With PBE0-D3(BJ)//ωB97X-D3(BJ), we obtain for the reactant complex of the gas-phase protolysis MoO2F2 + (CH3)2NNH2 → MoO2(CH3N(CH3)NH)F + HF (singlet) (remark: not checked against measurements) an enthalpy at 298 K relative to the separated reactants of -99.7 kJ/mol.
Calculations on the gas-phase adduct of WOF4 with SiH2Cl2 preceding the silylation step that forms WO(SiHCl2)F3 and HF (singlet) with r²SCAN-D4//ωB97X-D3(BJ) (remark: not checked against measurements) yield an enthalpy at 298 K relative to the separated reactants of -27.0 kJ/mol.
With PW6B95-D3(BJ)//ωB97X-D3(BJ), we obtain for the reactant-side complex (gas-phase protolysis, BBr2OCH3 + CH3OH → BBr(OCH3)2 + HBr) (singlet) (remark: not checked against measurements) an enthalpy at 298 K relative to the separated reactants of -25.5 kJ/mol.
With PBE0-D3(BJ)//ωB97X-D3(BJ), we obtain for the reactant-side complex (gas-phase protolysis, Ta(CH3O)(CH3)2Cl2 + CH3OH → Ta(CH3O)2(CH3)Cl2 + CH4) (singlet) (remark: not checked against measurements) an enthalpy at 298 K relative to the separated reactants of -27.5 kJ/mol.
Calculations on the reactant complex of the gas-phase oxidative addition Mo(CH2CHCHCH2)2 + SiH2Cl2 → MoH(CH2CHCHCH2)2(SiHCl2) (triplet) with PBE0-D3(BJ)//ωB97X-D3(BJ) (remark: not checked against measurements) yield an enthalpy at 298 K relative to the separated reactants of -13.8 kJ/mol.
With PBE0-D3(BJ)//ωB97X-D3(BJ), we obtain for the reactant complex of the gas-phase insertion SiHCl3 + GeH2 → GeH3SiCl3 (singlet) (remark: not checked against measurements) an enthalpy at 298 K relative to the separated reactants of -33.4 kJ/mol.
Calculations on an intermediate of the gas-phase ligand exchange MoCp2Cl2 + AlH3 → MoHCpCl2 + AlH2Cp (singlet, with both the old and the new bonds) with ωB97M-V//ωB97X-D3(BJ) (remark: not checked against measurements) yield an enthalpy at 298 K relative to the separated reactants of 6.5 kJ/mol.
With PW6B95-D3(BJ)//ωB97X-D3(BJ), we obtain for the reactant complex of the gas-phase oxidative addition Ir(hfac)(CO) + HCl → IrH(hfac)Cl(CO) (singlet; hfac: hexafluoroacetylacetonate) (remark: not checked against measurements) an enthalpy at 298 K relative to the separated reactants of -108.8 kJ/mol.